Simulation summary

formula; system; method; remark; Hf 4f chemical shift with respect to HfF4 vapour (solid's binding energy from the Fermi level, vapour's from the vacuum level) [eV]
TiN(001)/a-HfO2/TiN(001) (+5.2 O/nm²); "Hf atom (bonded to 7 O at 2.07 to 2.36 Å; 2.9 Å from the defect's centre; 2.7 Å into the amorphous HfO2 from the electrode's outer plane) at O on N's site (in the electrode's outer plane) in a stack"; PBEsol ΔSCF on r2SCAN geometries; "atoms' shifts narrowly missed their lab check; one small model of the interface; the stack has a lower, rebuilt form; the oxide's binding energies are probably too high"; -8.53